Computed values

Q: What does HSE03 give for Ni replacing Ge (Ni(Ge)) (site 2 of 2) in TaGe2 (tantalum germanide) (space group P6_222, #180) (5.56% Ni doping)?
A: The electronic DOS in a window of about ±0.4 eV centered on the Fermi energy is 0.275 states/eV per atom.